Computed values

DFT-LDA gives Eu2SnTiO6 (P4/mmm) a magnetic moment of 1.4 μ_B/atom.
DFT (PBEsol) predicts that NbVO4 (P2_1/c) (spins ferromagnetic) has a magnetic moment of 0.3 μ_B/atom.
DFT (PBE) predicts that Rb3HgCr2Ge2 (Pmmn) has a magnetic moment of 1.1 μ_B/atom.
DFT (PBE) predicts that Ga6Co2Ta3 (Pmmn) has a magnetic moment of 0.0 μ_B/atom.
DFT (PBEsol) predicts that dichromium triselenide (Cr2Se3) (R-3) has a magnetic moment of 0.0 μ_B/atom.
HSE06 hybrid DFT gives cubic elpasolite CrKRb2F6 a magnetic moment of 0.3 μ_B/atom.
PW91 gives Al5NiCo4 (P4/m) (-1.2% biaxial strain in the (001) plane) a magnetic moment of 0.1 μ_B/atom.
DFT (PBEsol) predicts that cobalt aluminide (CoAl) (R-3m) (+1.5% uniaxial strain along [11-20], other dimensions held) has a magnetic moment of 0.3 μ_B/atom.
DFT (PBEsol) gives an atomically thin sheet of MoVSe4 (on the lattice of WMoSe4) a magnetic moment of 0.0 μ_B/atom.
rev-vdW-DF2 predicts that MoReS4 (P-6m2) has a magnetic moment of 0.1 μ_B/atom.
PBE+U gives Ru2Fe2Co2O9 (P-3c1) a magnetic moment of 0.0 μ_B/atom.
optB88-vdW predicts that NiPt2CoFe4 (Cm) has a magnetic moment of 1.7 μ_B/atom.